Computed values

compound & system & theory & ionization potential [eV] \\
\hline
theta-Al2O3 (001) surface & film thickness 11.0 Å & r2SCAN & 6.85 \\